DFT results

Within r2SCAN+rVV10, the reaction [C4H9S]* + ZnEt2 → Et* + [C4H9S]ZnEt (ZnEt2 = diethylzinc) at a full inhibitor layer of butanethiol (bound by BuSH + OH* → C4H9S* + H2O; 3.3 per nm²) on amorphous HfO2 with 6.7 OH/nm² (1.19 nm² cell) (remark: not checked against measurements; one patch of a glass that a learned potential made) is found to have a reaction energy from the separated reactants to the separated products of 0.85 eV.